Within r2SCAN+U, NiPO4 (P2_1/c, no. 14) is found to have a total magnetic moment per atom of 0.00 μB/atom.
YBCO-247 (Ba4Y2Cu7O15) was studied in r²SCAN, where its total magnetic moment per atom equals 0.00 μB/atom.
NiThF6 (Fm-3m, no. 225) was studied in r2SCAN+U, where its total magnetic moment per atom equals 0.00 μB/atom.
RuBr3F (P2/c) was studied in r2SCAN+rVV10, where its total magnetic moment per atom equals 0.00 μB/atom.
Co3TeO8 (C2/c, no. 15) was studied in r2SCAN+U+rVV10, where its total magnetic moment per atom equals 0.08 μB/atom.
MnRhPtGa (Pmmm) was studied in r²SCAN, where its total magnetic moment per atom equals 0.00 μB/atom.
Cs2KRuF6 (Fm-3m, no. 225) was studied in r²SCAN, where its total magnetic moment per atom equals 0.10 μB/atom.
Cs2CeNi3S6 (Fmmm) was studied in r2SCAN+rVV10, where its total magnetic moment per atom equals 0.00 μB/atom.